DFT results

Calculations on ordered Mo0.25W0.75S0.5Se1.5 [Pm, #6] with PBE+D3(BJ) yield a formation energy of -0.7 eV per atom.

Calculations on SnGeSiN4 [Pm, #6] with DFT-PBE (remark: doubtful: it includes the strain energy of another functional's geometry) yield a formation energy of -0.1 eV per atom.

With RPBE, we obtain for CdSnS2 [P4/nmm, #129] (remark: doubtful: it includes the strain energy of another functional's geometry) a formation energy of -0.3 eV per atom.

With DFT-PBE, we obtain for W2NbSi6 [C2/m, #12] a formation energy of -0.4 eV per atom.

With DFT (LDA), we obtain for NiAg [P-6m2] a formation energy of 0.3 eV per atom.

With PET-OMat-S (machine-learned potential), we obtain for Pd2InSb [P4/mmm, #123] a formation energy of -0.4 eV per atom.

Measurements on LiNbO3 (R3c) find a formation enthalpy of -1365.2 kJ/mol (hexagonal, 298 K). With DFT-PBE, we obtain for rhombohedral LiNbO3 [R3c, #161] (relaxed from the Cc phase) a formation energy of -2.6 eV per atom.

With PET-OMat-S (machine-learned potential), we obtain for Nb6InSn [Pm-3, #200] a formation energy of -0.1 eV per atom.

Calculations on SrZnNF [P4/nmm, #129] with DFT-PBE (remark: doubtful: it includes the strain energy of another functional's geometry) yield a formation energy of -1.5 eV per atom.

Calculations on Al2NP [P3m1, #156] with DFT (LDA) yield a formation energy of -0.8 eV per atom.

Calculations on AgCrGeO4 [P6222] with PBE+U yield a formation energy of -1.6 eV per atom.

Calculations on MgHg4Se3Te2 [R3m] with DFT-PBEsol yield a formation energy of -0.3 eV per atom.

With DFT-PBE, we obtain for AgMnP [P-62m, #189] (remark: doubtful: it includes the strain energy of another functional's geometry) a formation energy of 0.2 eV per atom.

With MACE-MPA-0 (machine-learned potential), we obtain for Eu4Ag3InAs4 [P-6m2, #187] a formation energy of -0.7 eV per atom.

Calculations on TaMoSi2 [R-3m, #166] with DFT-PBEsol yield a formation energy of 0.1 eV per atom.

Calculations on ordered Ta0.5Nb0.5P [C2, #5] with DFT-r2SCAN (remark: doubtful: it includes the strain energy of another functional's geometry) yield a formation energy of -1.1 eV per atom.

Calculations on Cd3GeO4 [Cm, #8] with SevenNet-0 (machine-learned potential) (remark: doubtful: it includes the strain energy of another functional's geometry) yield a formation energy of -1.0 eV per atom.

With PBE+D3(BJ), we obtain for MgB2Cl8 [P-3m1, #164] a formation energy of -1.1 eV per atom.

With DFT-PBE, we obtain for ordered Cd0.5Zn0.5WO4 [P2, #3] a formation energy of -1.9 eV per atom.

With DFT-r2SCAN, we obtain for RuAl2B6 [R-3m] a formation energy of 0.0 eV per atom.

As measured, MgO (phase not stated) has a formation enthalpy of -601.7 kJ/mol (298 K, macrocrystalline). Calculations on wurtzite MgO with DFT-PBE yield a formation energy of -2.7 eV per atom.

With DFT-PBEsol, we obtain for ordered Ge0.5SiSn0.5C [Imm2, #44] a formation energy of 0.2 eV per atom.

With r2SCAN+rVV10, we obtain for WPtS2Se2 [C2/m] (remark: doubtful: it includes the strain energy of another functional's geometry) a formation energy of -0.3 eV per atom.

With PBE+SOC, we obtain for TaW [Cmmm, #65] a formation energy of -0.1 eV per atom.

Calculations on HgGeF6 [P4/mmm, #123] with PBE+D3 (remark: doubtful: it includes the strain energy of another functional's geometry) yield a formation energy of -1.8 eV per atom.

With PET-MAD-S 1.6 (machine-learned potential), we obtain for V2NbCN2 [Pm, #6] a formation energy of -0.8 eV per atom.

Calculations on ordered InAs0.25Sb0.75 [Amm2, #38] with PBE+D3(BJ) yield a formation energy of -0.1 eV per atom.

Calculations on Heusler LaAu2In [Fm-3m, #225] with SevenNet-l3i5 (machine-learned potential) yield a formation energy of -0.7 eV per atom.

With MACE-MPA-0+D3(BJ) (machine-learned potential), we obtain for ScPb2AsO6 [Imm2, #44] (remark: doubtful) a formation energy of -2.0 eV per atom.

With SevenNet-0 (machine-learned potential), we obtain for Pt2SSe3 [P-1] (remark: doubtful: it includes the strain energy of another functional's geometry) a formation energy of -0.3 eV per atom.

Calculations on LuZrTaV [Pmm2] with DFT-PBEsol yield a formation energy of 0.4 eV per atom.

Experiment gives V2C (phase not stated) a formation enthalpy of -147.5 kJ/mol, or -0.5096 eV/atom (298 K). Calculations on V2C [P-3m1, #164] with DFT-PBE yield a formation energy of -0.5 eV per atom.